Calculated properties

[RPBE on rescaled r2SCAN geometries] tantalum carbide in No. 225, interstitial Cl atom, kick-out configuration with Cl on the C site, in equilibrium with 1 bar Cl2, provided no compound precipitates (remark: not checked against measurements; the small cell strains the interstitial, raising its energy): log₁₀ ceq (dissolved Cl atoms per host atom, T = 100 °C) = -118.8, log₁₀ ceq (dissolved Cl atoms per host atom, T = 400 °C) = -67.7, log₁₀ ceq (dissolved Cl atoms per host atom, T = 800 °C) = -43.9